* gas-phase dissociation SeCl(NH2)⁻ (in loosely held pieces) → SeCl + NH2⁻: ωB97M-V//ωB97X-D3(BJ) (remark: not checked against measurements) dissociation energy at 0 K 3.67 eV
* anion dissociation (NO2⁻ → NO + O⁻, gas phase): ωB97M-V//ωB97X-D3(BJ) (remark: not checked against measurements) dissociation energy at 0 K 3.90 eV